Simulation summary

When FeRh5Pt2 [I4/mmm] is calculated with r2SCAN meta-GGA, the Fe 3d PDOS at EF (states/eV/Fe atom) is 0.37, the Rh 4d PDOS at EF (states/eV/Rh atom) is 1.13 and the Pt 5d PDOS at EF (states/eV/Pt atom) is 0.99. We ran r²SCAN shifted to the HSE06 gap on orthorhombic barium chloride hydroxide [Pnma, #62] and found that its photon energy at which the direct absorption coefficient reaches 1 μm⁻¹ is 6.97 eV, its calculated offset of the absorption onset above the band gap is 0.36 eV, its photon energy at which the direct absorption coefficient reaches 10 μm⁻¹ is 7.38 eV, its direct-transition absorption coefficient α(589 nm) is 0.00 per μm and its photovoltaic efficiency limit of a 0.5 μm film from direct optical transitions is 0.0 %.